Simulation summary

ScBN2 (P-3m1, No. 164), lattice fixed to that of AlBN2 | r2SCAN+rVV10 (remark: doubtful) | density of states within about 0.2 eV of the Fermi energy 0.488 states/eV per atom
FeVO3 (R3c, No. 161), (0001)-plane biaxial strain: +1.5% | SevenNet-l3i5 (machine-learned potential) | strain energy 3.265 meV atom⁻¹ | mean in-plane stress σ_∥ (positive = tensile) 3.373 GPa
ordered Si0.5Ge0.5 (Cm, No. 8) | DFT-LDA (remark: doubtful: it includes the strain energy of another functional's geometry) | heat of formation 0.01 eV atom⁻¹
ordered Mg0.5Zn0.5Sn0.5Ge0.5O3 (R3, No. 146) | RPBE | effective mass of electrons 0.26 m_e
CrFeCu4Ge2 (R-3m, No. 166) | DFT (PBE) | density of states within about 0.2 eV of the Fermi energy 0.610 states/eV per atom | spin polarization around the Fermi energy -32.80 % | largest local spin magnetic moment μ_spin 3.348 μB
TaTi5C4Si2 (P-3m1, No. 164) | DFT (PBE) (remark: doubtful: it includes the strain energy of another functional's geometry) | heat of formation -0.87 eV atom⁻¹
MnSe (Pmc2_1, No. 26), -3% strain applied along the [100] axis | DFT-LDA (remark: doubtful) | calculated bandgap 0.74 eV; vs experimental value: unstrained MnSe (NaCl type, Fm-3m): band gap = 2.5 eV
ordered TiSi0.5Ge1.5 (C2, No. 5), +0.5% strain applied along the [001] axis | DFT (PBE) | density of states within about 0.2 eV of the Fermi energy 0.373 states/eV per atom | strain energy 0.223 meV atom⁻¹ | longitudinal stress in uniaxial tension (+) or compression (−) 1.222 GPa